Calculated properties

| Compound | Space group | experiment | Method | E_f [eV per atom] |
|---|---|---|---|---|
| BiCuO2 | Pbca | - | r2SCAN+U | -0.99 |
| tetragonal scheelite BiVO₄ | - | - | r2SCAN+U | -2.04 |
| trigonal TiCl₂ | P3̄m1 | formation enthalpy = -122.4 kcal/mol (298 K, disproportionation equilibrium) | optB86b-vdW | -1.66 |
| orthorhombic RuPoSe | Pca2₁ | - | optB86b-vdW | -0.16 |
| ScNb7Ni2 | P4/mmm | - | r2SCAN meta-GGA | -0.09 |
| tetragonal BN | P4₂/mcm | BN (phase not stated): formation enthalpy = -254 kJ/mol, or -1.3161 eV/atom (298 K) | HSEsol | -0.48 |
| orthorhombic W₅Ir₂B₁₄ | Pmmn | - | r2SCAN meta-GGA | -0.30 |
| rhombohedral Li₂Ge₂(AsO₆)(AsO₄) | R3 | - | r2SCAN meta-GGA | -1.66 |
| monoclinic Y₂Sc₄Si₆O₂₁ | C2 | - | r2SCAN meta-GGA | -3.46 |
| PtB | P-3m1 | - | r2SCAN meta-GGA | -0.20 |
| Cu2Ta3NbO11 | Cc | - | r2SCAN+U | -2.67 |
| tetragonal Th₆Ni₅Bi₈ | I4̄ | - | r2SCAN meta-GGA | -0.73 |
| Ti2Al2N | P-3m1 | - | r2SCAN+D4 | -1.00 |
| hexagonal YMg₉ | P6̄m2 | - | r2SCAN meta-GGA | 0.02 |
| tetragonal CdBeS₂ | I4̄2d | - | HSE06 hybrid DFT | -0.94 |
| orthorhombic MgZnSb₂ | Pca2₁ | - | r2SCAN meta-GGA | -0.21 |
| tetragonal YAsO₃ | P4₁2₁2 | - | r2SCAN+rVV10 | -2.69 |
| tetragonal MgCdSn₂P₄ | I4̄ | - | r2SCAN+rVV10 | -0.28 |
| monoclinic Y₄Mg₃In₁₄Sn₃N₂₄ | Cm | - | r2SCAN meta-GGA | -0.46 |
| trigonal La₈Mg₂P₃S₆ | P3̄m1 | - | r2SCAN+rVV10 | -2.01 |
| cubic Mn₄Ni₃As₄ | P4̄3m | - | r2SCAN meta-GGA | -0.43 |
| monoclinic CsCuPTeSe₂ | P2₁/c | - | r2SCAN meta-GGA | -0.55 |
| rhombohedral GaAl₄Sb₅ | R3m | - | r2SCAN+rVV10 | -0.23 |
| tetragonal ZnBeO₂ | I4̄2d | - | r2SCAN meta-GGA | -2.26 |
| trigonal GaSnS₃ | P3̄m1 | - | HSE06+D3 | -0.61 |
| β-SrCN₂ | - | SrCN2 (phase not stated): formation enthalpy = -72.5 kcal/mol (298 K) | r2SCAN+rVV10 | -1.01 |
| rhombohedral LiVO₃ | R3c | - | r2SCAN meta-GGA | -2.52 |
| hexagonal SrRh₃B₂ | P6/mmm | - | r2SCAN meta-GGA | -0.61 |
| tetragonal InSbO₄ | I4₁md | - | r2SCAN meta-GGA | -1.68 |
| orthorhombic RuIr₂ | Pnma | - | HSE06 hybrid DFT | 0.01 |
| hexagonal PdBe₂ | P6₃/mmc | - | r2SCAN meta-GGA | -0.41 |
| Ag2CdSnSe4 | Pmn21 | Ag2CdSnSe4 (orthorhombic, Cmc21): formation enthalpy = -300.8 kJ/mol (298 K, EMF) | r2SCAN meta-GGA | -0.42 |